Calculated properties

| Formula | Symmetry | Case | Functional | Surface energy [J/m²] |
|---|---|---|---|---|
| orthorhombic Ti6ON2 | Pnnm | (001) facet | r²SCAN+rVV10 | 2.83 |